PET-OMat-S (machine-learned potential) gives a neutral Sn vacancy (site 1 of 3) in Ni2Au3CuSn6 [P-3m1] (36-atom cell, from the pure elements) a formation energy of 1.2 eV.
r2SCAN+D3(BJ) predicts that an isolated sheet of InSiTe₃ [P3̄1m] (3 layers) has a cleavage energy E_cl of 0.3 J m⁻².
MS-B86bl predicts that a (112̄0) slab of Mg₂InN [P6₃/mmc] (8.0 Å film) (remark: doubtful: it includes the strain energy of another functional's geometry) has a surface energy per unit area of 1.1 J m⁻².
DFT-r2SCAN gives a (001) slab of NiV₂O₆ (nickel metavanadate) [C2/c] (8.0 Å film) (remark: doubtful: two programs disagree under PBEsol) a calculated VBM–CBM gap of 1.7 eV.
DFT-r2SCAN gives Ag_Sn⁰ in Ag₃SnSe₃ [R3̄] (28-atom cell, from the pure elements) a formation energy of 0.7 eV.
DFT-PBEsol predicts that Nb₅Ru₆Pd [Immm] has an incompressibility of 253 GPa.
PET-OMat-S (machine-learned potential) predicts that Au substituting for Ga in Ga2S2Te [I41md] (1 in 12) has a ΔE_sub of 2.5 eV.
When undoped SrTiO3 (cubic perovskite, Pm-3m) is measured, the band gap is 3.2 eV. DFT-HSE06 predicts that Mo_Ti in cubic strontium titanate [Pm3̄m] (1 in 8) (remark: doubtful: the moment doesn't fit the electron count, so bands are partly filled on this k-mesh) has a calculated widest gap in the density of states around E_F of 1.751 eV, a calculated energy gap between occupied and unoccupied states of 0.000 eV, a total spin moment m_s of the cell of 0.500 μB and a largest local magnetic moment (spin contribution) of 0.558 μB.
DFT-r2SCAN gives Co_Nb in Nb₃S₄ [P6₃/m] (1 in 12) a mean density of states in a window of roughly ±0.4 eV centred on E_F of 0.364 states/eV per atom, a degree of spin polarisation around E_F of -0.34 %, a total spin moment m_s of the cell of 2.082 μB and a largest local magnetic moment (spin contribution) of 1.891 μB.
DFT-r2SCAN gives Bᵢ⁰ in Pt₅Cu₆ [P1] (33-atom cell, Pt-rich) a formation energy of 0.2 eV.
DFT-HSE06 gives a (010) slab of Rb₂AgCl₇ [C2/m] (10.3 Å film) a ⟨d_NN⟩ of 2.501 Å, a film thickness (nucleus to nucleus) of 10.30 Å and a shortest interatomic distance d_min of 2.277 Å.
DFT-HSE06 gives a (001) slab of LaFeF₆ [Fm3̄m] (4.3 Å film) a magnetization M of 0.6 μB per atom.
PBEsol+D3(BJ) predicts that SrGa4O7 [C2/c] has a calculated widest gap in the density of states around E_F of 2.526 eV and a calculated energy gap between occupied and unoccupied states of 2.526 eV.
DFT-HSE06 predicts that V_Ru⁰ (12-fold site) in Zr₄Ru₇Ge₆ [Im3̄m] (34-atom cell, from the pure elements) (remark: doubtful: it includes the strain energy of another functional's geometry) has a formation energy of 2.5 eV.
AM05 gives NaAlSe2 [I-42d] (remark: doubtful: it includes the strain energy of another functional's geometry) a formation energy per atom of -1.0 eV per atom.
BEEF-vdW gives a sheet of WMoVSe6 [Cm] (1 layer) a magnetization M of 0.1 μB per atom.
DFT-PBEsol predicts that a (100) film of CeCoGe3 (about 11 Å thick) has a length of lattice vector a of 4.253 Å, a b of 9.633 Å, a ⟨d_NN⟩ of 2.428 Å and a geometric thickness (center to center of the outermost atoms) of 8.763 Å.
DFT-PBEsol predicts that a (100) slab of Nb₄Ru₅Co [C2/m] (13.3 Å film) has a surface energy per unit area of 2.9 J m⁻².
r2SCAN+SOC predicts that MoNbAs₃ [C2/m] has a mean density of states in a window of roughly ±0.4 eV centred on E_F of 0.445 states/eV per atom.
r2SCAN+rVV10 gives Si_P in dittmarite-type KH₂CoPO₅ (1 in 4) a calculated widest gap in the density of states around E_F of 1.004 eV and a calculated energy gap between occupied and unoccupied states of 0.000 eV.
PET-MAD-S 1.6 (machine-learned potential) gives Mg₄RhAu [P2/m] an atomic volume of 18 Å³ per atom.
DFT (LDA) gives Hg substituting for Ag (next to 10 Ag and 2 Al) in Ag2Al [P2/m] (1 in 16) (remark: doubtful: it includes the strain energy of another functional's geometry) a ΔE_sub of 0.3 eV.
DFT-r2SCAN predicts that Sc₂Rh₆B [Fm3̄m] has a mean density of states in a window of roughly ±0.4 eV centred on E_F of 0.692 states/eV per atom.
DFT-r2SCAN predicts that Rh_Ge (site 2 of 2) in Ge₃N₄ (germanium nitride) [P31c] (1 in 12) has a calculated widest gap in the density of states around E_F of 0.710 eV and a calculated energy gap between occupied and unoccupied states of 0.710 eV.